{"compound": "CaTi2O5", "space_group": "Pbam", "system": "Li on Ca's site", "method": "r2SCAN with HSE06 band edges", "remark": "further charges may be stable", "emission width at 300 K (electron capture at charge 0) [eV]": 0.82}
{"compound": "LiTlS", "space_group": "P4/nmm", "system": "N on S's site", "method": "r2SCAN+rVV10 with HSE06 band edges", "transition level above valence band (+3/+2) [eV]": 0.43, "transition level below conduction band (+3/+2) [eV]": 1.08, "transition level above valence band (0/-1) [eV]": 0.87, "transition level below conduction band (0/-1) [eV]": 0.64}
{"compound": "Sr2YSbO6", "space_group": "Fm-3m", "method": "r²SCAN", "energy above hull [meV/atom]": 48, "cohesive energy [eV/atom]": 5.63, "density [g/cm³]": 5.58, "formation energy with spin-orbit coupling [eV/atom]": -2.892}
{"compound": "monoclinic BaIn2O4", "space_group": "P2_1/c", "system": "interstitial H", "method": "r2SCAN with HSE06 band edges", "transition level above valence band (+1/0) [eV]": 2.70, "transition level below conduction band (+1/0) [eV]": 0.01}
{"compound": "orthorhombic ordered Sr0.75Ca0.25O", "space_group": "Cmmm", "system": "Sr vacancy, Wyckoff position 2a (0, 0, 0)", "method": "r2SCAN with HSE06 band edges", "remark": "further charges may be stable", "unpaired electrons (charge -1)": 1, "unpaired electrons (charge -2)": 0.00}
{"compound": "monoclinic Ca2BiPtO6 (111) surface", "space_group": "P2_1/c", "system": "top layer O, then 3 O", "method": "r²SCAN", "outer atoms move out from slab middle (O) [Å]": -0.34}
{"compound": "orthorhombic BaAgScS3", "space_group": "Pnma", "system": "S vacancy, 4c position, (x, y, z) = (0.11, 0.25, 0.86)", "method": "r2SCAN with HSE06 band edges", "remark": "further charges may be stable", "zero phonon line (electron capture at charge +2) [eV]": 1.33, "relaxation energy (electron capture at charge +2) [eV]": 0.64, "mean phonon energy (electron capture at charge +2) [meV]": 18, "lower bound on the Huang Rhys factor (electron capture at charge +2)": 35.1, "classical barrier to nonradiative capture (electron capture at charge +2) [eV]": 0.19, "emission peak if radiative (electron capture at charge +2) [eV]": 0.70}
{"compound": "tetragonal ordered Cd0.5Zn0.5Se", "space_group": "I-42d", "system": "Ni replacing Zn", "method": "r2SCAN+rVV10 with HSE06 band edges", "zero phonon line (electron capture at charge +1) [eV]": 1.61, "relaxation energy (electron capture at charge +1) [eV]": 0.23, "mean phonon energy (electron capture at charge +1) [meV]": 20, "lower bound on the Huang Rhys factor (electron capture at charge +1)": 11.4, "classical barrier to nonradiative capture (electron capture at charge +1) [eV]": 2.08, "emission peak if radiative (electron capture at charge +1) [eV]": 1.38}
{"compound": "monoclinic Se2S", "space_group": "C2", "system": "P replacing S, growth conditions giving the lowest defect formation energy", "method": "r2SCAN+rVV10 with HSE06 band edges", "formation energy with Fermi level in mid gap [eV]": 1.25}
{"compound": "K3Cu2F7", "space_group": "I4/mmm", "system": "(103) surface, ending in F over half a plane of K and CuF", "method": "r²SCAN", "surface energy [J/m²]": 0.54}
{"compound": "triclinic SrY2Si3O10", "space_group": "P-1", "system": "N replacing O, site multiplicity 2, Wyckoff letter i, coordinates 0.24, 0.89, 0.49", "method": "r2SCAN with HSE06 band edges", "emission width at 300 K (electron capture at charge 0) [eV]": 0.84}
{"compound": "monoclinic Mg2NiTa2O8 (001) surface", "space_group": "C2/c", "system": "top layer O, then 2 O", "method": "r2SCAN+U", "outer atoms move out from slab middle (O) [Å]": 0.04}